Crystal & Space group & Case & Theory & Remark & Result \\
\hline
ferroelectric orthorhombic hafnium(IV) oxide & - & nitrogen–magnesium defect pair (N_O–Mg_Hf), in its lowest form at each charge & r2SCAN & not checked against measurements & lowest principal value of the elastic dipole (positive if it expands the crystal) (charge +3, Fermi level at the valence band top) 3.4 eV; middle principal value of the elastic dipole (positive if it expands the crystal) (charge +3, Fermi level at the valence band top) 7.0 eV; highest principal value of the elastic dipole (positive if it expands the crystal) (charge +3, Fermi level at the valence band top) 18.0 eV \\
CaF2-type cobalt disilicide & - & vacancy–silver defect pair (V_Co–Ag_Co), in the lowest form on its migration path & r2SCAN & not checked against measurements & lowest principal value of the elastic dipole (positive if it expands the crystal) 6.4 eV; middle principal value of the elastic dipole (positive if it expands the crystal) 9.3 eV; highest principal value of the elastic dipole (positive if it expands the crystal) 10.1 eV \\
4H-SiC & P63mc & F on C's site next to N on C's site, in its lowest form at each charge & DD-r2SCAN & the pair may not be bound; not checked against measurements & lowest principal value of the elastic dipole (positive if it expands the crystal) (charge +2, Fermi level at the valence band top) -8.0 eV; middle principal value of the elastic dipole (positive if it expands the crystal) (charge +2, Fermi level at the valence band top) -1.0 eV; highest principal value of the elastic dipole (positive if it expands the crystal) (charge +2, Fermi level at the valence band top) 15.7 eV \\
alpha-quartz silicon(IV) oxide & - & oxygen–arsenic defect pair (Oᵢ–As_Si), in its lowest form at each charge & HSE06 & not checked against measurements & lowest principal value of the elastic dipole (positive if it expands the crystal) (charge +1, Fermi level at the valence band top) -3.3 eV; middle principal value of the elastic dipole (positive if it expands the crystal) (charge +1, Fermi level at the valence band top) -1.2 eV; highest principal value of the elastic dipole (positive if it expands the crystal) (charge +1, Fermi level at the valence band top) 11.0 eV \\
A-lanthanum sesquioxide & - & vacancy–hafnium defect pair (V_La–Hf_La), in the lowest form on its migration path & r2SCAN & a rival form or path lies close; not checked against measurements & lowest principal value of the elastic dipole (positive if it expands the crystal) (charge -2, Fermi level at the valence band top) -5.7 eV; middle principal value of the elastic dipole (positive if it expands the crystal) (charge -2, Fermi level at the valence band top) -1.7 eV; highest principal value of the elastic dipole (positive if it expands the crystal) (charge -2, Fermi level at the valence band top) 2.5 eV \\
α-aluminum(III) oxide & - & vacancy–chlorine defect pair (V_O–Cl_O), in its lowest form at each charge & r2SCAN & not checked against measurements & lowest principal value of the elastic dipole (positive if it expands the crystal) (charge +1, Fermi level at the valence band top) 9.7 eV; middle principal value of the elastic dipole (positive if it expands the crystal) (charge +1, Fermi level at the valence band top) 14.3 eV; highest principal value of the elastic dipole (positive if it expands the crystal) (charge +1, Fermi level at the valence band top) 25.8 eV \\
alpha-moly disilicide & I4/mmm & substitutional iridium on the molybdenum site (Ir_Mo) & RPBE & not checked against measurements & lowest principal value of the elastic dipole (positive if it expands the crystal) -3.9 eV; middle principal value of the elastic dipole (positive if it expands the crystal) 1.3 eV; highest principal value of the elastic dipole (positive if it expands the crystal) 1.3 eV \\
θ-CuAl2 & I4/mcm & Cu on Al's site & PBEsol & not checked against measurements & lowest principal value of the elastic dipole (positive if it expands the crystal) -5.1 eV; middle principal value of the elastic dipole (positive if it expands the crystal) -3.2 eV; highest principal value of the elastic dipole (positive if it expands the crystal) -0.8 eV \\
beta-gallium sesquioxide & - & carbon–carbon defect pair (C_O–C_O), in its lowest form at each charge & DD-r2SCAN & not checked against measurements & lowest principal value of the elastic dipole (positive if it expands the crystal) (charge +2, Fermi level at the valence band top) 3.1 eV; middle principal value of the elastic dipole (positive if it expands the crystal) (charge +2, Fermi level at the valence band top) 12.8 eV; highest principal value of the elastic dipole (positive if it expands the crystal) (charge +2, Fermi level at the valence band top) 20.4 eV \\
wurtzite aluminium nitride & P6₃mc & interstitial hydrogen (Hᵢ), in its lowest form at each charge & HSE06 & not checked against measurements & lowest principal value of the elastic dipole (positive if it expands the crystal) (charge +1, Fermi level at the valence band top) 3.4 eV; middle principal value of the elastic dipole (positive if it expands the crystal) (charge +1, Fermi level at the valence band top) 3.4 eV; highest principal value of the elastic dipole (positive if it expands the crystal) (charge +1, Fermi level at the valence band top) 13.4 eV \\
diamond cubic elemental silicon & Fd3̄m & copper–zinc defect pair (Cuᵢ–Zn_Si), in its lowest form at each charge & HSE06 & - & lowest principal value of the elastic dipole (positive if it expands the crystal) (charge 0) 0.1 eV; middle principal value of the elastic dipole (positive if it expands the crystal) (charge 0) 6.0 eV; highest principal value of the elastic dipole (positive if it expands the crystal) (charge 0) 9.6 eV \\
wurtzite GaN & P63mc & interstitial Be, in the lowest form on its migration path & r2SCAN & a rival form or path lies close; not checked against measurements & lowest principal value of the elastic dipole (positive if it expands the crystal) (charge +2, Fermi level at the valence band top) 9.2 eV; middle principal value of the elastic dipole (positive if it expands the crystal) (charge +2, Fermi level at the valence band top) 9.3 eV; highest principal value of the elastic dipole (positive if it expands the crystal) (charge +2, Fermi level at the valence band top) 9.3 eV \\
theta-tantalum(III) nitride & - & substitutional lithium on the tantalum site (Li_Ta) & r2SCAN & not checked against measurements & lowest principal value of the elastic dipole (positive if it expands the crystal) -13.7 eV; middle principal value of the elastic dipole (positive if it expands the crystal) -1.0 eV; highest principal value of the elastic dipole (positive if it expands the crystal) -1.0 eV \\
monoclinic zirconium(IV) oxide & P2₁/c & fluorine–chlorine defect pair (F_O–Cl_O), in its lowest form at each charge & r2SCAN & the supercell may bias an open shell's anisotropy; not checked against measurements & lowest principal value of the elastic dipole (positive if it expands the crystal) (charge +1, Fermi level at the valence band top) 1.6 eV; middle principal value of the elastic dipole (positive if it expands the crystal) (charge +1, Fermi level at the valence band top) 6.2 eV; highest principal value of the elastic dipole (positive if it expands the crystal) (charge +1, Fermi level at the valence band top) 17.5 eV \\
bixbyite In2O3 & Ia-3 & Mo on In's site, in its lowest form at each charge & r2SCAN & not checked against measurements & lowest principal value of the elastic dipole (positive if it expands the crystal) (charge +3, Fermi level at the valence band top) 0.8 eV; middle principal value of the elastic dipole (positive if it expands the crystal) (charge +3, Fermi level at the valence band top) 0.8 eV; highest principal value of the elastic dipole (positive if it expands the crystal) (charge +3, Fermi level at the valence band top) 2.7 eV \\
wurtzite zinc monoxide & - & vacancy–copper defect pair (V_Zn–Cu_Zn), in its lowest form at each charge & HSE06 & not checked against measurements & lowest principal value of the elastic dipole (positive if it expands the crystal) (charge 0) 0.6 eV; middle principal value of the elastic dipole (positive if it expands the crystal) (charge 0) 2.1 eV; highest principal value of the elastic dipole (positive if it expands the crystal) (charge 0) 3.7 eV \\
body-centered cubic molybdenum & - & vacancy–indium defect pair (V_Mo–In_Mo), in the lowest form on its migration path & RPBE & the same calculation in PBEsol missed its lab check & lowest principal value of the elastic dipole (positive if it expands the crystal) -5.9 eV; middle principal value of the elastic dipole (positive if it expands the crystal) -0.5 eV; highest principal value of the elastic dipole (positive if it expands the crystal) -0.5 eV \\
beta-trisilicon tetranitride & - & substitutional carbon on the silicon site (C_Si), in its lowest form at each charge & HSE06 & the supercell may bias an open shell's anisotropy; not checked against measurements & lowest principal value of the elastic dipole (positive if it expands the crystal) (charge +1, Fermi level at the valence band top) -22.3 eV; middle principal value of the elastic dipole (positive if it expands the crystal) (charge +1, Fermi level at the valence band top) -7.7 eV; highest principal value of the elastic dipole (positive if it expands the crystal) (charge +1, Fermi level at the valence band top) 5.3 eV \\
MgO & Fm-3m & B on Mg's site next to B on Mg's site, in its lowest form at each charge & r2SCAN & not checked against measurements & lowest principal value of the elastic dipole (positive if it expands the crystal) (charge 0) -8.2 eV; middle principal value of the elastic dipole (positive if it expands the crystal) (charge 0) -3.1 eV; highest principal value of the elastic dipole (positive if it expands the crystal) (charge 0) 20.2 eV \\
ordered Hf₀.₅Zr₀.₅O₂ & Pc & substitutional iron on the hafnium site (Fe_Hf), an ordered alloy, in its lowest form at each charge & HSE06 & the supercell may bias an open shell's anisotropy; not checked against measurements & lowest principal value of the elastic dipole (positive if it expands the crystal) (charge -2, Fermi level at the valence band top) 0.4 eV; middle principal value of the elastic dipole (positive if it expands the crystal) (charge -2, Fermi level at the valence band top) 7.3 eV; highest principal value of the elastic dipole (positive if it expands the crystal) (charge -2, Fermi level at the valence band top) 7.8 eV \\
C-type scandium sesquioxide & - & vacancy–fluorine defect pair (V_O–F_O), in its lowest form at each charge & r2SCAN & the supercell may bias an open shell's anisotropy; not checked against measurements & lowest principal value of the elastic dipole (positive if it expands the crystal) (charge 0) 0.8 eV; middle principal value of the elastic dipole (positive if it expands the crystal) (charge 0) 2.7 eV; highest principal value of the elastic dipole (positive if it expands the crystal) (charge 0) 5.5 eV \\
MnP-type nickel monosilicide & Pnma & interstitial helium (Heᵢ), in the lowest form on its migration path & RPBE & not checked against measurements & lowest principal value of the elastic dipole (positive if it expands the crystal) 6.4 eV; middle principal value of the elastic dipole (positive if it expands the crystal) 8.2 eV; highest principal value of the elastic dipole (positive if it expands the crystal) 8.3 eV \\